When Ca$_{6}$Ni$_{3}$Pd$_{2}$Rh in Immm is calculated with DFT-PBEsol, the formation energy is -0.19 eV/atom.
When BaCd$_{3}$O$_{4}$ in Cmmm is calculated with r²SCAN+rVV10, the formation energy is -1.46 eV/atom.
When Hf$_{2}$NbZn in P4/mmm is calculated with DFT-r2SCAN, the formation energy is -0.08 eV/atom.
When PbCdSnSe$_{3}$ in P3m1 is calculated with DFT-PBEsol, the formation energy is -0.48 eV/atom.
We ran DFT-PBEsol on Y$_{2}$Sc$_{3}$N$_{5}$ in C2/m and found that its formation energy is -1.92 eV/atom.
We ran PBEsol+D3(BJ) on Cu$_{5}$Si in Cmmm (remark: doubtful: it includes the strain energy of another functional's geometry) and found that its formation energy is -0.09 eV/atom.
We ran N12 on In$_{5}$PAsSb$_{3}$ in Imm2 (remark: doubtful: it includes the strain energy of another functional's geometry) and found that its formation energy is -0.06 eV/atom.
We ran PET-OMat-S (machine-learned potential) on CaLaAgS$_{3}$ in P2$_{1}$/m and found that its formation energy is -1.62 eV/atom.
We ran optB88-vdW on SrZn$_{3}$Al in I4mm and found that its formation energy is -0.30 eV/atom.
We ran r²SCAN-L on RbCdYBr$_{6}$ in P312 and found that its formation energy is -1.81 eV/atom.
When SnGe$_{3}$ in R3m is calculated with optB86b-vdW, the formation energy is 0.04 eV/atom.
In the lab, ZrSi (phase not stated) shows a formation enthalpy of -147.8 kJ/mol. When ZrSi in Pm-3m is calculated with DFT-r2SCAN, the formation energy is -0.31 eV/atom.
When Au2CdSiSe3Te in Cm is calculated with DFT-PBEsol, the formation energy is -0.16 eV/atom.
We ran DFT-HSE06 on Ca$_{2}$Sn$_{2}$GeP in P4mm (remark: doubtful: it includes the strain energy of another functional's geometry) and found that its formation energy is -0.51 eV/atom.
We ran DFT-HSE06 on SrPdCuZn in R3m and found that its formation energy is -0.45 eV/atom.
We ran MS2 on Co4PtAl5 in P4/mmm (remark: doubtful: it includes the strain energy of another functional's geometry) and found that its formation energy is -0.71 eV/atom.
We ran r²SCAN+D3(BJ)-ATM on K$_{2}$HSeI in P2$_{1}$/m and found that its formation energy is -1.26 eV/atom.
We ran SevenNet-0 (machine-learned potential) on CaAl2Ga2O7 in P-1 and found that its formation energy is -2.61 eV/atom.
When GeSnC$_{3}$ in R-3m is calculated with r²SCAN+rVV10, the formation energy is 0.88 eV/atom.
We ran WC on MgYAl$_{4}$ in Immm (remark: doubtful: it includes the strain energy of another functional's geometry) and found that its formation energy is -0.29 eV/atom.
We ran DFT-PBEsol on AgAuCdSiS4 in I-4 and found that its formation energy is -0.39 eV/atom.
When TaNbMo$_{8}$ in Cmmm is calculated with PET-OMat-S (machine-learned potential), the formation energy is -0.08 eV/atom.
When CuSi in Pm-3m is calculated with DFT (LDA), the formation energy is 0.29 eV/atom.
We ran GAM on H$_{4}$SnNI$_{3}$ in R3 and found that its formation energy is -0.56 eV/atom.